Ti3AlN (Cmcm) by DFT-r2SCAN => net magnetic moment 0.0 μB per atom